Calculated properties

DFT-r2SCAN gives hafnium-site iridium in monoclinic HfO2 (No. 14) (q = -3) a Bader charge of Hf (one atom 4.2 Å from the defect's centre) of 2.62 e.